reaction of aqueous HF with Ga(OH)2(H2O)-OSn(OH)3 (a model cluster for oxides of In, Ga, Zn or Sn, including IGZO and ITO) that breaks the Ga-O bond, pathway with the entering group first bound to the metal, at 1 M etchant with 3 more explicit waters by PBE0-D3(BJ)/SMD//B3LYP-D4 (remark: this method missed its lab check; includes the metal's uptake of water; the metal may hold too few waters; forms with a further bridge, which can be much lower, were left out) => ΔG of the reactant complex vs. separated reactants (25 °C) -57.4 kJ mol⁻¹, Gibbs free energy of the first transition state (Ga-F bond formation and 3 H transfers) relative to the separated reactants at 25 °C -46.0 kJ mol⁻¹, Gibbs energy of the Ga–O cleavage transition state (TS2) at 25 °C measured from the reactants at infinite separation -47.9 kJ mol⁻¹, relative free energy of the product complex (PC) at 25 °C, with the sum of the isolated reactants set to zero -53.9 kJ mol⁻¹
amorphous GaZnO_x (Ga/Zn = 1/2), Zn atom (bonded to 4 O; 2.44 Å from the defect) at interstitial H (charge -1; as H on metal; nearest metals Zn at 1.6 Å, Zn at 2.0 Å, Zn at 2.4 Å, Ga at 2.5 Å and Ga at 2.9 Å) by HSE06 on r2SCAN geometries (remark: such values missed their lab check; a learned potential made the glass; usually not the lowest form at this charge; includes a lasting rearrangement of the glass) => zinc-67 quadrupolar coupling C_Q 19.7 MHz
single Cr atom adsorbed on Ru(0001) by RPBE (remark: the same calculation in r2SCAN+rVV10 missed its lab check on metal adatoms; functionals disagree on its spin) => ΔE_ads from the free atom (negative = exothermic) -2.795 eV
wurtzite AlN (space group P63mc), Sc on Al's site next to a vacancy of Al, charge 0, spin 3/2, about Cs symmetry, nucleus: N with 3 Al at 1.88 to 1.91 Å, 3.5 Å from the atom with the most spin by PBEsol on HSE06 geometries => isotropic hyperfine parameter A_iso of ¹⁴N 7.23 MHz, dipolar hyperfine coupling T of ¹⁴N (A∥ = A_iso + 2T) 9.23 MHz, ¹⁴N nuclear quadrupole coupling constant 3.79 MHz, net unpaired spin inside the atomic Voronoi polyhedron 0.625 electrons
silicon dioxide (SiO2) (space group P41212), tetragonal α-cristobalite, [100] shear on (011) planes, relaxed in all other stresses by r2SCAN => frequency of the softest zone-centre optical mode under 35% shear strain (negative values denote imaginary modes) 3.15 THz, frequency of the softest zone-centre optical mode under 45.5% shear strain (negative values denote imaginary modes) 2.70 THz, frequency of the softest zone-centre optical mode under 47.2% shear strain (negative values denote imaginary modes) 2.45 THz
rhombohedral bismuth(III) telluride, K_{Bi} defect by r2SCAN+rVV10 with HSE06 band edges (remark: spin-orbit coupling matters here, and is left out; this method missed its lab check) => trap level Et − Ev (0/2-) 0.04 eV, trap depth Ec − Et (0/2-) 0.80 eV
iridium monosilicide (IrSi) (space group Pnma), vacancy-mediated Rh diffusion, Rh_Si + V_Si start, lowest-energy pair with Rh on the Ir site, axes b < a < c by r2SCAN (remark: this method missed its lab check; an upper bound) => activation energy for diffusion with a frozen-in vacancy concentration 0.26 eV
ferroelectric Pca2_1 Hf0.5Zr0.5O2(001) film sandwiched between Ti-terminated TiN(111) electrodes under short-circuit conditions, 8 cation planes thick, ordered alloy, rock-salt TiN strained to fit the film, abrupt single-domain model, polarization counted from cubic fluorite, polarized from bottom to top, with one added H atom between cation planes 2 and 3 from the bottom, one per 79 Å², neutral cell, planes counted from the interface that the polarization points away from by r2SCAN+rVV10 (remark: not checked against measurements; the defect may be spread over several sites; the film became distorted at an interface) => Fermi-level-referenced band shift from the defect at cation plane 7 -0.04 eV, Fermi-level-referenced band shift from the defect at cation plane 8 0.00 eV
osmium (Os) (space group P63/mmc), vacancy-mediated Mn diffusion, replacing osmium, with an osmium-site vacancy as its partner by r2SCAN (remark: this method missed its lab check on differences between solutes) => intrinsic diffusion activation energy (equilibrium vacancies) 6.15 eV, activation energy for diffusion with a frozen-in vacancy concentration 2.88 eV
β-Ga2O3 (space group C2/m), Ge on Ga's site next to Ti on Ga's site, charge +1, spin 1/2, on the Ga site with 4 O at a mean 1.84 Å and the Ga site with 6 O at a mean 2.00 Å, about C1 symmetry, nucleus: O with 2 Ga at 1.82 to 1.94 Å and 1 Ti at 2.00 Å, 2.0 Å from the atom with the most spin by HSE06 => ¹⁷O Fermi contact term 5.21 MHz, ¹⁷O anisotropic hfi parameter (A∥ − a)/2 -2.29 MHz, ¹⁷O quadrupolar coupling constant CQ -4.05 MHz, nuclear quadrupole coupling asymmetry η 0.81, net unpaired spin inside the atomic Voronoi polyhedron 0.020 electrons, Ns↑ − Ns↓ in the atom's PAW sphere -0.001 electrons
carbon (C) (space group Fd-3m), vanadium substitutional, M_tot = 1 μ_B at q = 0, M_tot = 2 μ_B at q = -1 by DD-r2SCAN => total mass-weighted distortion ΔQ (0/-1) 0.24 amu^½ Å, maximum atomic displacement between charge states 0 and -1 0.02 angstrom
thermal ALD of Pt on Pt(111) from Pt(acac)2, then HI, then H2, doses: 10 Pa for 2 s then 100 Pa for 10 s then 100 Pa for 10 s, with 5 s purges, acac: acetylacetonate by a mean-field microkinetic model on rev-vdW-DF2 (worse than guessing on published processes) (remark: this model missed its lab check; the model has no sink for the precursor's carbon, so any that stays limits growth; by-products leave only because the model's crowding weakens their binding; self-limited growth) => net Pt deposition per ALD cycle at 300 °C 1.6 atoms/nm², net Pt deposition per ALD cycle at 400 °C 0.96 atoms/nm²